Simulation summary

| Compound | Space group | System | Functional | Remark | Result |
|---|---|---|---|---|---|
| Nb2TiMo2 | I4/mmm | - | PET-OMat-S (machine-learned potential) | without LO-TO splitting | highest phonon wavenumber at q = 0 (without LO–TO splitting) 225 1/cm |
| Nb2Ru3 | I4/mmm | - | PET-OMat-S (machine-learned potential) | - | mean atomic volume 16 Å³/atom |
| V2ZnPd5 | I4/mmm | - | vdW-DF2 | - | net spin moment 0.6 μB per atom |
| Mg2In3GaO8 | R-3m | - | r²SCAN | - | lowest zone-center optical phonon frequency (negative if imaginary) 88.75 1/cm; mean high-frequency relative permittivity 3.634; zero-frequency electronic refractive index (directional average) 1.906; extraordinary minus ordinary refractive index 0.002 |
| Rb2CuAgZn2Se4 | C2/m | -2.4% uniaxial strain along [100] | r2SCAN+D3(BJ)-ATM | - | mean atomic volume 26 Å³/atom |
| HfSnSi2CGe3 | Cm | - | r²SCAN | - | lowest zone-center optical phonon frequency (negative if imaginary) 48.65 1/cm |
| WCuAl | Imma | - | EAM (force field) | - | mean atomic volume 15 Å³/atom |
| antiperovskite Ca3NSb | - | at 4.5 GPa | GW (G₀W₀@PBE) | - | calculated band gap Eg 0.8 eV |
| Sc2InN3 | P-3m1 | -1.2% biaxial strain in the (0001) plane | TM | - | mean atomic volume 12 Å³/atom |
| GaAlBAs3 | Imm2 | - | PBEsol | doubtful | mean high-frequency relative permittivity 12.22; zero-frequency electronic refractive index (directional average) 3.496 |
| Fr2Rb6TeSe3 | Fmm2 | - | HSE06 | - | mean atomic volume 48 Å³/atom |
| TiAl | P4/mmm | on the lattice of MnAl | r²SCAN | without LO-TO splitting | highest phonon wavenumber at q = 0 (without LO–TO splitting) 401 1/cm |
| FeMo5Ge2 | P-4m2 | - | r2SCAN+rVV10 | doubtful: it includes the strain energy of another functional's geometry | energy of mixing ΔE_mix (reference states: Fe3Ge and Mo3Ge, both in space group Pm-3n) 112.7 meV atom⁻¹ |
| CuSCO3F3 | R-3 | - | r2SCAN+D3(BJ) | - | heat of formation -1.3 eV atom⁻¹ |
| HfZr2MoN4 | Pmmm | - | SevenNet-l3i5 (machine-learned potential) | without LO-TO splitting | highest phonon wavenumber at q = 0 (without LO–TO splitting) 519 1/cm |
| Ti3Cu3SiGe2 | P-62m | - | optPBE-vdW | - | mean atomic volume 15 Å³/atom |